PbGeO2 (space group P4mm)
functional: GGA-PBE
mean electron mass: 0.29 electron masses